At the HSE06 level, F incorporated on the O sublattice paired with a vacant O site in rutile SnO2 (P42/mnm, no. 136) (remark: shallow levels aren't counted) shows a highest charge state in which the defect is stable of 3 e and a lowest charge at which the defect is stable of 1 e.
At the r²SCAN level, the (111) face of ullmannite-type IrSbS (top layer 3 S, then Sb, from the bulk band edges) shows a VBM depth below vacuum of 6.21 eV.
According to r2SCAN+rVV10, the (10-10) face of trigonal Ag2CaBaSb2 (P-3m1, no. 164) (top layer AgSb, then BaCa) has a γ_surf of 1.00 J/m^2.
At the r²SCAN level, the (11-20) face of delafossite GaCuO2 (top layer GaCuO2, then GaCuO2) shows an offset of the empty surface band minimum below the bulk CBM of 0.20 eV and a direction-averaged surface stress (tensile positive) of 1.1 N/m.
At the r2SCAN with HSE06 band edges level, Eu incorporated on the Pb sublattice in orthorhombic Ti4ZrPb5O15 (Cmm2, no. 35) (Wyckoff site 4e at 0, 0.2, -0.01, growth conditions giving the lowest defect formation energy) shows a defect formation energy with EF halfway between the VBM and CBM of 0.14 eV.
According to r²SCAN, the (11-20) surface of BaSnF6 (R-3) (ending in F over F, F and BaSn) has an energy of occupied surface states above the valence band maximum of 0.27 eV and a direction-averaged surface stress (tensile positive) of 0.5 N/m.
According to HSE06, the (100) face of cubic ZnCd3Te4 (P-43m, no. 215) (top layer half a plane of Cd, then 2 Te, from the bulk band edges) has a VBM depth below vacuum of 5.48 eV.
According to PBE0, C on O's site next to W on In's site in bixbyite In2O3 (Ia-3) (remark: C_O–W_In(+7) has rearranged away from the named sites; the host may rearrange around C_O–W_In(+7); C_O–W_In(+7) may not be converged; C_O–W_In(+6) has rearranged away from the named sites; the host may rearrange around C_O–W_In(+6); C_O–W_In(+6) may not be converged; a level of C_O–W_In may be missing) has a (7+/6+) charge transition level above the VBM of 1.47 eV.